am-HfO2 with 6.7 F per nm² of surface, ligand transfer F* + SiCl2(CH3)2 → Cl* + SiFCl(CH3)2, which hands Cl to a top Hf atom (originally bonded to 5 F and 1 O), periodic surface cell, 1.19 nm² in area by r2SCAN+rVV10 (remark: not checked against measurements; one patch of a glass that a learned potential made; the surface is metastable, as it has a lower form) -> adsorption energy of the reactant in the initial state, negative when bound -0.98 eV, net reaction energy including product desorption, relative to the separated reactants -0.23 eV, reaction energy to the adsorbed products, referenced to the separated reactants, excluding desorption -0.82 eV, desorption energy of the gaseous reaction product 0.60 eV
the gas-phase ion-pair formation e⁻ + BHI → BI⁺ + H⁻ + e⁻ by CCSD(T)//ωB97X-D3(BJ) (remark: not checked against measurements) -> reaction threshold energy from thermochemistry at 0 K 11.34 eV
bare Cu2O(111), ordered monolayer of the sulfonic acid C10H5F17O3S (R-SO3H → RSO3* + H*, R = 1H,1H,2H,2H-perfluorodecyl, H* on a surface anion), 3.23 molecules per nm², 1 per cell by BEEF-vdW on rev-vdW-DF2 geometries (remark: this kind of calculation missed its lab check; such changes were mostly too negative; a non-stoichiometric surface may be more stable; includes a rearrangement of the surface) -> WF shift vs. uncoated substrate (flat-band vacuum-level step) 0.58 eV
N on O's site in amorphous In-Ga-Zn oxide (In:Ga:Zn = 2:2:1), at an O site originally bonded to Ga at 1.83 Å, Zn at 1.99 Å, In at 2.18 Å by HSE06 (relaxed in HSE06) (remark: a learned potential made the glass; not checked against measurements, and a related check on crystals missed; the RPA puts such levels lower in energy; one site in one model) -> (+/−) thermodynamic transition level below the conduction band edge 0.83 eV
gas-phase dissociative ionization e⁻ + BMe2(OiPr) → BMe(OiPr) + CH3⁺ + 2 e⁻ by r2SCAN-D4//ωB97X-D3(BJ) (remark: not checked against measurements) -> reaction threshold energy from thermochemistry at 0 K 14.16 eV
CuAl2 (I4/mcm), off-center F on Cu's site by RPBE (remark: not checked against measurements) -> relative formation energy of F (most stable site = 0) under extreme Cu-rich conditions, at which a native defect forms at no energy cost 1.37 eV, relative formation energy of F (most stable site = 0) under extreme Al-rich conditions, at which a native defect forms at no energy cost 0.62 eV, E_f − E_f,min for F sites at mid-range chemical potentials 1.00 eV
magnesium monoxide (Fm-3m, cubic), substitutional nitrogen on the oxygen site paired with an oxygen monovacancy (N_O–V_O), charge -1, atom: N with 6 Mg at 2.05 to 2.06 Å, part of the defect by r2SCAN (remark: leaves out electrons in basins with no nucleus) -> ground-state q_Bader(N) -2.33 e
bare Cu(111) slab, reaction MoCl5 → MoCl4* + Cl* at a full inhibitor layer of ethanol (bound by EtOH → C2H5O* + ½ H2; 4.7 per nm²), 1.48 nm² of surface per supercell by r2SCAN+rVV10 (remark: not checked against measurements; the inhibitors move aside, over an unknown barrier) -> ΔE_rxn (separated reactants → adsorbed products) -2.84 eV
wurtzite GaN with 4.17% Sr and 4.17% Sn on the cation sublattice, cell and ions relaxed to zero stress, one Ga44Sr2Sn2N48 SQS cell, single ferroelectric domain by LDA (remark: not checked against measurements) -> piezoelectric stress coefficient e33 0.86 C/m2, piezoelectric stress coefficient e31 -0.46 C/m2, piezoelectric stress coefficient e15 -0.35 C/m2, e31,f -0.71 C/m2
La-doped wurtzite Al0.75Sc0.25N with La on 8.33% of cation sites, (0001) film, -3% epitaxial strain, one Al32Sc12La4N48 SQS supercell, single-domain state by r2SCAN (remark: not checked against measurements) -> C11 294 GPa, C12 165 GPa, C13 120 GPa, C33 273 GPa, C44 66 GPa
gas-phase ion-pair formation e⁻ + TeH(NEtMe) → Te(NEtMe)⁺ + H⁻ + e⁻ by CCSD(T)//ωB97X-D3(BJ) (remark: not checked against measurements; a ground state's spin is unsure) -> reaction threshold energy from thermochemistry at 0 K 9.07 eV
Cu3Ge (Pmmn), slip by [010] on (201), between atomic planes 1.47 Å apart, axes b < c < a by RPBE on r2SCAN geometries (remark: not checked against measurements) -> γ_usf with in-plane atomic positions held fixed and relaxation along the plane normal 957 mJ/m²
N substituting for O together with added F near the amorphous SiO2/amorphous InGaZnO4 interface (structural model 2), 6.4 Å from interface 1 on the amorphous InGaZnO4 side by HISS (remark: one site in one model; a metastable level in HSE06; the glass itself may hold the carrier; includes a wider rearrangement of the stack; the same calculation in HSE06 missed its lab check) -> (+1/0) charge transition level above the VBM of amorphous InGaZnO4 2.63 eV
bare W(110) slab, reaction Hhfac → hfac* + H* (by O-H scission; Hhfac = hexafluoroacetylacetone (enol)), 1.13 nm² of surface per supercell by rev-vdW-DF2//r2SCAN+rVV10 (remark: r2SCAN+rVV10 missed its lab check on barriers) -> reaction barrier from the adsorbed state 0.89 eV, saddle-point energy relative to the isolated reactants -2.30 eV
β-Si3N4 (P63/m), vacancy of N next to a vacancy of Si, charge -1, on the N site with 3 Si at 1.73 Å and the N site with 3 Si at 1.73 to 1.74 Å by r2SCAN (remark: such values missed their lab check) -> N 1s BE shift vs. defect-free bulk in the initial-state approximation (single atom 4.0 Å from the defect centre, higher-valued of 2 environments at this distance) -0.48 eV, N 1s XPS binding energy shift from the pristine host (initial-state approximation, one atom 4.3 Å away from the defect center) -0.73 eV, N 1s XPS binding energy shift from the pristine host (initial-state approximation, one atom 5.0 Å away from the defect center) -0.78 eV, N 1s XPS binding energy shift from the pristine host (initial-state approximation, one atom 5.2 Å away from the defect center) -0.72 eV
the gas-phase reaction HfCl4 + Si(OCH3)(OSiH3)3 → Hf(OSi(OSiH3)3)Cl3 + CH3Cl, second reactant: a molecular model of a methoxy group; surface modeled: silica by ωB97X-D3(BJ) (remark: another of the model's groups binds in the highest saddle, which may lie too low) -> activation entropy ΔS‡ at 298 K and 1 bar for the singlet pathway from isolated reactants -227.8 J/(mol K), ZPE contribution to ΔH‡ relative to the separated reactants on the singlet surface -0.5 kJ mol⁻¹